Computed values

Within HSE06 hybrid DFT, interstitial C near the nitrided SiO2/4H-SiC(11-20) interface (0.9 Å into the 4H-SiC from interface 2, bonded to 1 O at charge +2, bonded to 1 N + 3 Si at charge -2) (remark: one site in one model; this method missed its lab check) is found to have a transition level above valence band of 4H-SiC (+1/0) of 1.02 eV, a transition level below conduction band of 4H-SiC (+1/0) of 2.12 eV, a transition level above valence band of amorphous SiO2 (+1/0) of 3.61 eV, a transition level below conduction band of amorphous SiO2 (+1/0) of 3.86 eV, a transition level above valence band of 4H-SiC (0/-1) of 2.84 eV and a transition level below conduction band of 4H-SiC (0/-1) of 0.30 eV.